Computed values

Ru-site Mn in the Σ5 (210)/[001] symmetric tilt GB of RuAl with the CsCl structure, number of solute atoms per unit GB area = 0.84 nm⁻²; LDA + Landauer transport (remark: the same calculation in r2SCAN missed its lab check on pure metals' clean boundaries; what a magnetic solute adds depends strongly on the functional; may not be converged); spin-up resistance-area product 3.64 fΩ m²; spin-down areal resistance 3.69 fΩ m²